DFT results

DFT (r2SCAN) predicts that HfWRe2N6 (space group C222_1) has a cell volume per atom of 11 A^3/atom.